Simulation summary

[r²SCAN linear response, Monte Carlo] Fe4CoNi (P-3m1, #164), transition: Curie: Curie temperature by linear response = 1973 K